Calculated properties

crystal; case; functional; remark; net growth per cycle of tungsten at a deposition temperature of 100 °C [atoms/nm²]; net growth per cycle of tungsten at a deposition temperature of 300 °C [atoms/nm²]; net growth per cycle of tungsten at a deposition temperature of 400 °C [atoms/nm²]
thermal ALD cycle WBr5 / purge / H2 / purge for W on W(110); doses: 10 Pa for 2 s then 100 Pa for 10 s, with 5 s purges; a mean-field microkinetic model on optB88-vdW//rev-vdW-DF2 (worse than guessing on published processes); "this model missed its lab check; depends on steps whose barriers are unknown; no growth of W; that may be false, as this functional puts deposition too far uphill"; 0.00; 0.00; 0.052